lead aluminum sulfide (PbAl₂S₃) [P3̄m1, No. 164], (0001) surface plane by DFT (r2SCAN) → workfunction 7.55 eV
Ti9C4O2 [P-3c1], (11-23) surface by DFT (r2SCAN) → workfunction 3.96 eV